Simulation summary

r2SCAN+U gives AlTiO5B (P2_1/c, no. 14) a D_calc of 3.71 g/cm^3 and an E_compound − E_competing phases of 30 meV per atom. DFT-HSE06 gives MgSnSbAs (I212121) a computed Eg (direct) of 0.91 eV. DFT-r2SCAN predicts that Al3Os5 (P4/mmm, no. 123) has a bulk elastic modulus of 289 GPa. DFT-r2SCAN gives the (10-12) surface of Ni2CoMn3 (P-3m1, no. 164) a work function Φ of 4.38 eV. Boltzmann equation in PET-MAD, on a structure that the potential relaxed and DFT didn't predicts that InGeTe (R-3m) (temperature: 300) (remark: without scattering by electrons) has a mean lattice thermal conductivity κL at 300 K (BTE, machine learning potential) of 8.72 W/m-K, a κL along the highest-κL direction (BTE, MLIP, 300 K) of 12.58 W/m-K, a lowest principal lattice thermal conductivity (LTC) at 300 K from a phonon BTE calculation with a machine learning potential (MLP) of 1.00 W/m-K, a κL,max/κL,min at 300 K (MLIP, BTE) of 12.55, a mean lattice contribution to the thermal conductivity at 300 K with all elements monoisotopic (Boltzmann equation, machine-learnt potential) of 9.17 W/m-K and a κph(300 K) along a from Boltzmann transport with a machine-learned force field of 12.58 W/m-K. r2SCAN with the coupling to phonons gives Ru2Sc2La2KAs2O5 (I4/mmm, no. 139) a γ (r2SCAN) of 4.87 mJ/(mol K²). phonons at Γ and the response to a field (r2SCAN+rVV10) predicts that CdCu2SiTe2Se2 (Fmm2, no. 42) has a static dielectric constant εs (AMSET input) of 12.2 and a ħω_po of 20 meV. Boltzmann equation in r2SCAN+rVV10, with Ti's mass set to 178.5 predicts that ordered Hf0.5Ti0.5S3 (Pm, no. 6) (temperature: 300, mass of: Ti, mass: 178.5) has a relative coherence contribution to the lattice thermal conductivity at 300 K (BTE, r2SCAN, one element's mass changed) of 2.41 %, a r2SCAN BTE 4ph share of heat-carrying phonon scattering at T = 300 K with mass substitution on one element of 11.4 %, a mean free path above which phonons carry half of the heat at 300 K (Boltzmann transport equation, r²SCAN, altered mass for one element) of 38.2 nm, a κL along a at 300 K (BTE, r2SCAN, one element's mass modified) of 5.95 W/m-K, a b-axis lattice thermal conductivity at 300 K (BTE, r2SCAN) with the atomic mass of one element changed of 11.38 W/m-K and a c-axis lattice thermal conductivity at 300 K from the Boltzmann transport equation in r2SCAN with the atomic mass of one element altered of 1.06 W/m-K. DFT-r2SCAN predicts that the (0001) surface of Mg6Sr3Si5 (P6_3/m, no. 176) (remark: may be polar) has a surface energy of 0.97 J m⁻². DFT-r2SCAN gives OsNiTa (Pnma, no. 62) a rigidity modulus of 107 GPa and a Young's modulus (Y) of 285 GPa. r2SCAN's bands fitted to HSE06's (with spin-orbit coupling) gives Sb2Te3 (P6_3mc, no. 186) (temperature: 600, bands: hse06, carriers: holes, doping: 19) a bandgap of the input band structure (HSE06 with SOC) of 0.10 eV. r2SCAN+rVV10 gives the (11-21) surface of Co2NiCaO6 (P-31m, no. 162) (spin-unpolarized) (remark: may be polar) a surface energy of 1.71 J m⁻². a thermal average over PBEsol's bands (fitted to HSE06's, with spin-orbit coupling) predicts that InTe (Pnnm) (carriers: holes) has a HSE06 hole conductivity mass m*_cond of 0.463 m_e. r2SCAN+DMFT at 600 K with no U on the anions, paramagnetic, from the conductivity under 0.5 eV gives TaTi3Sr4O12 (Im-3m, no. 229) (double counting: following, bands: r2scan, kelvin: 600, wavelength: 5000) a plasma energy from the DMFT conductivity integrated up to 0.5 eV of 2.41 eV. anisotropic Eliashberg theory in PBEsol predicts that Be2NbC2 (P6_3/mmc, no. 194) has a superconducting transition temperature from anisotropic Eliashberg theory of 14.4 K. DFT-r2SCAN gives Ru4ThSb12 (Im-3, no. 204) (temperature: 300) a highest principal lattice thermal conductivity (LTC) at 300 K from an r2SCAN phonon BTE calculation of 1.07 W/m-K, a Tr(κL)/3 of the isotopically pure material at 300 K (BTE, r2SCAN functional) of 1.17 W/m-K, a four-phonon contribution to the total scattering rate of heat-carrying phonons at 300 K (BTE, r2SCAN) of 14.0 %, a phonon MFP at 50% of cumulative κL at 300 K from the Boltzmann transport equation with r2SCAN of 3.6 nm, a κ_lat along the a axis at 300 K from the phonon Boltzmann equation in r2SCAN of 1.07 W/m-K and a r2SCAN lattice thermal conductivity κL in the b direction at 300 K from the phonon Boltzmann equation of 1.07 W/m-K.